First-principles data

compound	symmetry	system	observed	method	electron work function [eV]
HfSi₂	P6₂22, no. 180	(0001) facet, 11.3 Å slab	HfSi2 (Cmcm): work function 4.51 eV (298 K)	r2SCAN+D3(BJ)-ATM	3.49